According to r2SCAN+rVV10, Co2Te3Se [C2/m] has a density of states at the Fermi level of 0.49 per eV per atom.
At the r2SCAN level, LaRhPt2 [R-3m, no. 166] shows a density of states at the Fermi level of 0.66 per eV per atom.